compound & case & functional & remark & result \\
\hline
Ga dangling bond with three N back-bonds and added SH near the SiO2 interface on the polar faces of GaN & 0.7 Å into the GaN from interface 1, the Ga face, (0001), of GaN against SiO2 & HISS & one site in one model; the site was built around H, so may be tight; a lower structure may be missing; the passivant also bonds to other atoms; its depth differs with its charge; not checked against measurements & passivation reaction energy (negative if exothermic) exchanging atoms with orthorhombic S8 and H2 molecules (Fermi level at mid-gap of GaN) -0.39 eV; passivation ΔE (exothermic negative) for reaction with H2S giving off 1/2 H2, Fermi level at gap center of GaN 0.10 eV \\
C dangling bond (backed by three C, a C on a Si site of the top layer) with added SH near the interface of SiO2 on the polar faces of 4H-SiC (model 4) & 1.1 Å into the 4H-SiC from interface 1, the Si face, (0001), of 4H-SiC against SiO2 & HSE06 & one site in one model; the site was built around H, so may be tight; a lower structure may be missing; its depth differs with its charge; not checked against measurements & passivation reaction energy (negative if exothermic) exchanging atoms with orthorhombic S8 and H2 molecules (Fermi level at mid-gap of 4H-SiC) -0.39 eV; reaction energy of passivation by H2S with 1/2 H2 released (negative if exothermic), EF at mid-gap of 4H-SiC 0.04 eV \\